Simulation summary

tetragonal Au2 Rh1 Zn5 in I4/mmm, recoil-free γ-ray resonance absorption by gold-197 | r²SCAN | electric quadrupole splitting at the gold nucleus: 0.88 mm/s | electric field gradient Vzz at Au: 8.29 ×10²¹ V/m² | EFG asymmetry (Au): 0.00
monoclinic HfO2 in P21/c, Ho on Hf's site, in the growth that favours it most | r2SCAN with HSE06 band edges | formation energy with the Fermi level at midgap: -0.25 eV
tetragonal Ca3 Sn1 Te4 in P4/mmm | r2SCAN+SOC (remark: The undoped crystal's own electrons and holes change the coefficient by 10 μV/K or more up to 10¹⁸ per cm³ at 900 K, and the second set's often at heavier doping and lower temperature too. Those values hang on the gap, and on giving electrons and holes the same relaxation time. r2SCAN usually makes a gap too narrow. HSE06 gives these bands a gap of 0.86 eV) | Sa (undoped, 300 K): 160 μV/K | intrinsic Scc(300 K): -1124 μV/K
V2PtN in P63/mmc | r2SCAN+SOC | orbital moment of V for a-axis magnetisation: 0.009 μB